Y-Zn-Ga compound YZn2Ga2 (space group Fmmm, no. 69) by SOGGA11 -> N(E) within ~0.4 eV of EF 0.309 states/eV per atom
ruthenium platinum oxide RuPtO4 (space group P2_1/c, no. 14) by DFT (PBEsol) -> θD from elastic constants 466.7 K